crystal, experiment, method, remark, result
"In(110) [I4/mmm] deposited on ZnS(110) [F-43m], lattice match 2", "In on ZnS: Schottky barrier for electrons 1.5 eV (298 K, vacuum-cleaved surface, photoresponse)", r2SCAN+rVV10 with HSE06 band edges, this method failed a lab check: a barrier's change between two metals on one substrate, φBn 1.57 eV; φBp 1.83 eV
Ti₂O(01-11) [P-3m1] deposited on SrTiO₃(110) [Pm-3m], -, r2SCAN+rVV10 with HSE06 band edges, this method failed a lab check: a barrier's change between two metals on one substrate, φBn 0.0321 eV; φBp 3.30 eV
I4/mcm W2B(001) on Pm-3m SrTiO3(100), -, r2SCAN+rVV10 with HSE06 band edges, this method failed a lab check: a barrier's change between two metals on one substrate, φBn 0.823 eV; φBp 2.51 eV
Ni₃N(11-21) [P6₃22] deposited on BaBr₂(001) [Pnma], -, r2SCAN+rVV10 with HSE06 band edges, this method failed a lab check: a barrier's change between two metals on one substrate, φBn 1.74 eV; φBp 3.45 eV
"Al(111) [Fm-3m] deposited on Zn₂SiO₄(21-31) [R-3], lattice match 3", -, r2SCAN+rVV10 with HSE06 band edges, this method failed a lab check: a barrier's change between two metals on one substrate, φBn 0.818 eV; φBp 4.03 eV
Na/Si(001) contact, "Na on Si: Schottky barrier for electrons 0.43 eV (300 K, n-type)", r2SCAN with HSE06 band edges, -, φBn 0.744 eV; φBp 0.375 eV
Ti(0001) on Sc2O3(110) (bixbyite structure), -, r2SCAN+rVV10 with HSE06 band edges, -, φBn 1.10 eV
Y on InAlAs2(110), -, r2SCAN with HSE06 band edges, this method failed a lab check: a barrier's change between two contacts on one III–V crystal; this method failed a lab check: a barrier's change between two nitrides or other such compounds on Si or Ge, φBn 0.261 eV; φBp 1.10 eV